| Crystal | Symmetry | System | Method | Calculated smallest direct gap [eV] | experimental value |
|---|---|---|---|---|---|
| CrSi₂ | Fddd | +3% equibiaxial strain in (001) | r²SCAN+rVV10 | 0.716 | unstrained CrSi2 (P6222): smallest direct gap 0.67 eV (optical absorption) |
| In₂BP₃ | I-4m2 | +3% [001] uniaxial strain | SOGGA | 0.255 | - |